According to HSE, Li2SiSrTe4 (space group I222, No. 23) has an effective mass of electrons of 0.32 m₀. At the GGA-PBEsol level, sodium tetraiodoindate (NaInI4) (space group I-4, No. 82) (remark: doubtful: it relaxed to a cell whose proportions differ from the given one's by over 8%) shows an effective mass of electrons of 0.65 m₀. At the r2SCAN+D3(BJ) level, At3La (space group Cmcm, No. 63) shows an effective mass of electrons of 1.91 m₀. At the TASK level, ordered Mg0.25Hg0.25Zn0.5S (space group R3m, No. 160) shows an effective mass of electrons of 0.26 m₀. At the HSE level, CoCs2FS2 (space group P-3m1, No. 164) shows an effective mass of electrons of 0.84 m₀. According to r²SCAN, AlCa2LiO4 (space group I-42m, No. 121) has an effective mass of electrons of 0.46 m₀. At the GGA-PBEsol level, F6LiLuRb2 (space group Fm-3m, No. 225) shows an effective mass of electrons of 0.49 m₀. At the r2SCAN+rVV10 level, PtS6Sn2 (space group P-3m1, No. 164) shows an effective mass of electrons of 0.45 m₀. At the r²SCAN level, Br2IIn (space group C2/m, No. 12) shows an effective mass of electrons of 0.42 m₀. At the HISS+SOC level, GaK2O4Y (space group P2/m, No. 10) shows an effective mass of electrons of 0.37 m₀. According to r²SCAN, BrF2Rb (space group R-3m, No. 166) has an effective mass of electrons of 1.15 m₀. At the GGA-PBEsol level, chalcopyrite LiGaTe2 (space group I-42d) (remark: doubtful) shows an effective mass of electrons of 0.50 m₀. According to r²SCAN, Zn7S2Se3Te2 (space group R3m) has an effective mass of electrons of 0.15 m₀. At the r²SCAN level, LiAlI4 (space group I-4) shows an effective mass of electrons of 0.91 m₀. At the r²SCAN level, BaCa2S3 (space group Immm, No. 71) (remark: doubtful) shows an effective mass of electrons of 0.43 m₀. According to rSCAN, Sr4TeS3 (space group Pm-3m) has an effective mass of electrons of 0.40 m₀. At the GGA-PBEsol level, Ag3In2ScTe6 (space group C2, No. 5) shows an effective mass of electrons of 0.19 m₀. According to SCAN+rVV10, ordered BeSiP1.5Sb0.5 (space group C2, No. 5) has an effective mass of electrons of 0.28 m₀. At the r²SCAN level, Mg3O8Ta2 (space group R-3m, No. 166) shows an effective mass of electrons of 0.47 m₀. At the GGA-PBEsol level, BaF6S (space group C2, No. 5) (remark: doubtful) shows an effective mass of electrons of 2.40 m₀. At the HSE12s level, Cd3MnSe4 (space group R3m, No. 160) (remark: not the ground state) shows an effective mass of electrons of 0.12 m₀. According to MGGAC, GaAl5PAs5 (space group P3m1) has an effective mass of electrons of 0.36 m₀. At the r²SCAN level, ordered LiAgSe0.25S0.75 (space group Cm, No. 8) shows an effective mass of electrons of 0.28 m₀. According to vdW-DF-cx, Cs4HCl2Br (space group P2/m) (remark: doubtful) has an effective mass of electrons of 1.28 m₀.